rev-vdW-DF2//r2SCAN+rVV10 run on SiMe3(NMe2) adsorbed on fluorinated hexagonal La2O3(0001), with 15.0 F per nm², coverage 0.83 per nm², intact (remark: not checked against measurements; one of several forms of this termination; the surface is metastable, as it has a lower form) finished: ΔE_ads (negative means binding) = -1.01 eV